DFT results

crystal & symmetry & system & method & remark & result \\
\hline
NbBr$_3$ adsorbed on the Si-terminated NbSi$_2$(10$\bar{1}$2) surface & - & - & detailed balance with unit sticking on RPBE//rev-vdW-DF2 & the same calculation in rev-vdW-DF2 missed its lab check on binding energies; the surface itself rearranges & log10 of the desorption rate constant in s⁻¹ (200 °C) -13.2; log10 of the desorption rate constant in s⁻¹ (300 °C) -7.6; log10 of the desorption rate constant in s⁻¹ (400 °C) -3.7 \\
reaction Mo(Cp)* → Mo* + (Cp)* on Mo(110) precovered with 10.7 O per nm² & - & 1.12 nm² cell & harmonic transition-state theory on rev-vdW-DF2 & this method missed its lab check on clean surfaces' barriers; the layer has a lower arrangement that the search missed; the saddle has no imaginary mode on a rigid slab; the layer rearranges into a higher form than its reference, and a lower one may exist; DFT didn't follow the whole path & log10 of the forward rate constant in s⁻¹ (200 °C) -16.8; log10 of the forward rate constant in s⁻¹ (300 °C) -11.8; log10 of the forward rate constant in s⁻¹ (400 °C) -8.3 \\
clean ($\bar{1}$11) face of ZrO$_2$ in the monoclinic phase & - & Cl atom (in ClH2Si; bonded to Si, and to Zr of the surface) of reacted SiH2Cl2 (split into ClH2Si (on O and Zr) and Cl (on Zr)), coverage 0.75 per nm² & r²SCAN ΔSCF on r²SCAN+rVV10 geometries & not checked against measurements; other products may be lower & core-level Cl 2p3/2 binding-energy shift (relative to Cl bonded to Si in gaseous SiH2Cl2) -1.28 eV; initial-state part of the Cl 2p3/2 shift (relative to Cl bonded to Si in gaseous SiH2Cl2) 0.16 eV; final-state (screening) part of the Cl 2p3/2 shift (relative to Cl bonded to Si in gaseous SiH2Cl2) -1.44 eV \\
Cl substituting for Si at the coincidence interface of tetragonal WSi2(110) with Si-terminated 3C-SiC(111) & - & one solute atom per 0.71 nm², matched at 4:9 surface cells, rotated by 0.2°, SiC strained by -1.7% and -2.5% & GGA-PBEsol & the same calculation in r2SCAN missed its lab check; an idealized interface, with no sites tried inside the SiC; includes a transfer of charge that parted faces wouldn't have & Rice-Wang change in the work of separation per solute atom (negative if embrittling) (solute on the SiC fracture surface) -2.24 eV \\
single tungsten adatom on Ta(110) whose surface layer is a quarter Si & - & - & r²SCAN+rVV10 & this method missed its lab check on metal adatoms; the adatom is metastable, as it's lower once it enters or rearranges the surface; the added element's arrangement is assumed & adsorption energy from the free atom (negative if bound) -6.824 eV \\
gas-phase dissociative electron attachment e⁻ + TiMeF3 → TiMeF2 + F⁻ & - & - & B2GP-PLYP-D3(BJ)//ωB97X-D3(BJ) & not checked against measurements & thermochemical threshold energy at 0 K 2.67 eV \\
rutile tin(IV) oxide & P4$_2$/mnm & V$_\text{O}$-H$_\text{i}$ complex, charge +1, C2v symmetry, local vibrational mode: the 2nd highest of 3 & HSE06 at r²SCAN's lattice & the H fills the vacancy & harmonic wavenumber 870 cm-1 \\
InGaZnO$_4$ (indium gallium zinc oxide) & P2/m & Mg$_\text{Zn}$-O$_\text{i}$ complex, Ga and Zn ordered in rows, charge +1, spin 1/2, about Cs symmetry, nucleus: Mg with 6 O at 1.97 to 2.13 Å, part of the defect, 2.12 Å from the atom with the most spin & PBEsol on HSE06 geometries & - & quadrupole coupling eQVzz/h of ²⁵Mg 4.01 MHz; net spin on the atom (in its Voronoi cell) -0.003 electrons \\
PH$_3$ on the Ni/Si-terminated NiSi(010) surface (b < a < c setting) & - & - & rev-vdW-DF2 & - & shortest bond from adsorbate P to surface Ni 2.21 Å; longest P-H bond length within the adsorbate 1.43 Å \\
SiC (carborundum) & P6$_3$mc & single Shockley stacking fault (1SSF) (4,2) on the (0001) plane, 6H polytype, Zhdanov numbers counted towards the Si face, under 3% tensile strain along the plane's normal, counting the work against that constant stress & HSE06 on r²SCAN geometries & not checked against measurements & fault energy 1.9 mJ/m² \\
Si (elemental silicon) & Fd$\bar{3}$m & 30° Shockley partials, Burgers vector 1/6⟨112⟩, line along ⟨110⟩, glide plane (111), core structure: glide set, with its core atoms paired along the line, dipole array with cores 18 Å apart & r2SCAN meta-GGA & the same calculation in HSE06 missed its lab check & highest filled level above the bulk valence band (with a bulk gap of 0.77 eV) 0.14 eV; lowest empty level above the bulk valence band (with a bulk gap of 0.77 eV) 0.73 eV \\
ethanethiol/Cu(111) adsorption system with a bare substrate surface & - & coverage 1.14 per nm², intact & RPA@PBEsol//r²SCAN+rVV10 & this method missed its lab check & adsorption energy (negative if bound) -0.57 eV \\